{"formula": "Li2CuCdCl6", "sg": "C2/c", "xc": "r²SCAN+U", "per-atom electron population of the occupied Cu(3d) states": 9.3, "DOS-weighted average of E − E_VBM over occupied Cu 3d states [eV]": -3.33, "per-atom electron population of the occupied Cd(4d) states": 10, "DOS-weighted average of E − E_VBM over occupied Cd 4d states [eV]": -6.69, "per-atom electron population of the occupied Cl(3p) states": 5.7, "DOS-weighted average of E − E_VBM over occupied Cl 3p states [eV]": -1.54}
{"formula": "Rb3La2AcSe6", "sg": "C2/m", "xc": "r²SCAN+rVV10", "La-site Vzz [×10²¹ V/m²]": 3.95, "ηQ(La)": 0.00, "La quadrupolar coupling constant CQ (absolute value) [MHz]": 19.7, "position of the highest-frequency peak in the lanthanum NQR spectrum [MHz]": 4.22, "Ac-site Vzz [×10²¹ V/m²]": 12.4, "ηQ(Ac)": 0.00}
{"formula": "K2Cu3(SeO3)4", "sg": "P-1", "xc": "r²SCAN", "energy above the convex hull [meV per atom]": 0.0, "cohesive energy [eV atom⁻¹]": 3.79, "crystal density [g cm⁻³]": 4.18}
{"formula": "KPbScCl6", "sg": "P-31c", "xc": "r²SCAN with spin–orbit coupling", "SOC-induced valence-band spin splitting [meV]": 0.00, "spin-splitting parameter α of the valence band [eV Å]": 0.00, "spin-orbit-induced spin splitting in the conduction band [meV]": 0.00, "conduction-band spin-splitting coefficient α [eV Å]": 0.00}